With ωB97X-D3(BJ), we obtain for the homogeneous gas reaction in which Sn(CH3)4 and AlCl3 swap ligands to yield Sn(CH3)3Cl and Al(CH3)Cl2 a R_Sn–C (reacting bond in reactant 1) of 2.14 Å, a Mayer bond order (MBO) of the reactive Sn–C bond in the first reactant of 1.02, a net charge on the Sn atom in reactant 1 by Hirshfeld partitioning of 0.52 e, a reacting Al-Cl bond distance in reactant 2 of 2.07 Å, a Mayer bond order (MBO) of the reactive Al–Cl bond in the second reactant of 1.27 and a Hirshfeld charge of the aluminum atom in the second reactant of 0.54 e.
With r2SCAN, we obtain for Al on Si's site at the perfect screw dislocation in Si (Fd-3m) (Burgers vector 1/2⟨110⟩, line along ⟨110⟩, core structure: glide set, reconstructed with a double period, one defect per 15.4 Å of line) a shortest interatomic distance from Al in the bulk crystal (charge state -1) of 2.41 Å and a net charge on the aluminum atom from Löwdin population analysis, for the bulk defect with total charge -1 of 0.04 e.
Calculations on an N vacancy with added H near the interface of Si3N4 on the polar faces of GaN (distance from interface 1 1.4 Å, within GaN, (0001) Ga-face in contact with Si3N4) with HISS (remark: one site in one model; shallow levels aren't counted; the passivant doesn't stay bonded at the defect; the defect moves or rebonds away from this site; a charge that is stable in HSE06 wasn't tried in r2SCAN; its depth differs with its charge) yield a lowest-energy charge state with the Fermi level at the GaN valence band edge of 4 e and a lowest-energy charge state with the Fermi level at the GaN CBM of -2 e.
With B3LYP-D4/C-PCM with no outer waters, we obtain for [Sn(C10H12N2O8)(H2O)2] in aqueous solution (square antiprismatic, singlet, ligand bound by 2 amine N and 4 carboxyl O; ligand, in any protonation state: ethylenediaminetetraacetate) an O–H bond length for the most positively charged H of 0.973 Å, a ZPE of 761.4 kJ mol⁻¹ and a ligancy of Sn of 8.
Calculations on the surface dissociation step CH2N(CH2)CH2CH2N* + * → CH2N(CH)CH2CH2N* + H* on Co/Si-terminated CoSi2(110) with r²SCAN+rVV10//rev-vdW-DF2 (remark: the same calculation in rev-vdW-DF2 missed its lab check) yield an activation energy from the adsorbed reactant of 0.59 eV.
Calculations on the reaction Ni(PF3)4* → Ni(PF3)3* + PF3* on Al/Ni-terminated NiAl(110) precovered with 1.8 CH3CH(CH2)CH3 per nm² (1.64 nm² cell) with harmonic transition-state theory on RPBE//rev-vdW-DF2 (remark: only an estimate, as no saddle converged; may be too fast, as any rise to the separated fragments isn't counted; the reactant is unbound in this method, so this means little) yield a 200 °C forward rate constant, log10(k/s⁻¹) of -12.4, a 300 °C forward rate constant, log10(k/s⁻¹) of -7.9 and a 400 °C forward rate constant, log10(k/s⁻¹) of -4.7.
With optB88-vdW//rev-vdW-DF2, we obtain for adsorbed Rh(C2H4)2(acac) on rhodium (211) carrying 7.9 O adatoms/nm² (1.78 nm² cell, acac: acetylacetonate) (remark: the same calculation in rev-vdW-DF2 missed its lab check on clean surfaces; the surface itself rearranges) an E_ads (negative if bound) of -1.98 eV.
With r²SCAN+rVV10, we obtain for polar orthorhombic (Pca21) ZrO2 with Si on 3.12% of the cation sites and Ti on 3.12% of the cation sites (zero pressure, single Zr30SiTiO64 SQS realization, lowest switching path found with all atoms free to move independently, 32 f.u.) (remark: the polar phase is strongly distorted) a transition-state volume per cation of 33.88 Å3 and a calculated electronic band gap (at the transition state) of 3.7 eV.
With HSE06, we obtain for the C_O–Sr_Hf complex in monoclinic HfO2 (global-minimum configuration found for each charge state) (remark: its two charges lie on unlike sites or axes; not checked against measurements) a (−2/−1) double acceptor level above the valence band of 3.68 eV, a pressure coefficient of ε(-1/-2) − EV of 13 meV/GPa and a rate of change with pressure of EC − ET for the (-1/-2) level of -13 meV/GPa.
With HSE06-D3(BJ)//r²SCAN+rVV10, we obtain for the reaction O-GaEt2* + H2O2 → O-GaEt(OEt)* + H2O (oxidant's insertion; following O-H* + GaEt3 → O-GaEt2* + C2H6; the grafted Ga is bonded to one O and one OH of the surface) on (101)-oriented alpha-cristobalite SiO2 with a silanol number of 4.9 OH/nm2 (all single silanols) (cell area 1.63 nm²) (remark: not checked against measurements) an E_ads before reaction (negative = bound) of -0.69 eV, a final-state energy with the by-product desorbed, referenced to the isolated reactants of -3.61 eV, a ΔE from infinitely separated reactants to infinitely separated products for the best of the sites tested of -3.87 eV, a reaction energy from isolated reactants to adsorbed products (before desorption) of -3.79 eV and a desorption energy of the gas-phase product of 0.19 eV.
Calculations on Ti-doped 4H-SiC (P6₃mc, 1.56% of C sites substituted, 7.6×10²⁰ cm⁻³) (neutral dopant in a periodic supercell, quasi-cubic site with 4 Si neighbors, undoped r2SCAN lattice parameters, Cs site symmetry, without SOC) with LAK on r²SCAN geometries (remark: not checked against measurements) yield an energy shift on doping of the lowest component of the split conduction band minimum of -0.106 eV, a spectral weight of the lowest level of the split conduction band edge of 19 %, an energy shift on doping of the second-lowest component of the split conduction band minimum of -0.058 eV, an unfolded spectral weight of the second-lowest component of the split conduction band minimum of 26 %, a doping-induced shift of the third-lowest CBM sublevel of 0.027 eV and a spectral weight of the third-lowest level of the split bottom of the conduction band of 11 %.
Calculations on the homogeneous gas reaction in which Ni(CH2CHCH2)2 and GeH4 swap ligands to yield NiH(CH2CHCH2) and GeH3CH2CHCH2 with transition-state theory with Eckart tunneling on ωB97M-V//ωB97X-D3(BJ) (remark: not checked against measurements) yield a common logarithm of the limiting high-pressure reaction probability per collision at 100 °C of -17.0, a common logarithm of the limiting high-pressure reaction probability per collision at 200 °C of -13.3, a common logarithm of the limiting high-pressure reaction probability per collision at 300 °C of -11.6 and a common logarithm of the limiting high-pressure reaction probability per collision at 400 °C of -10.4.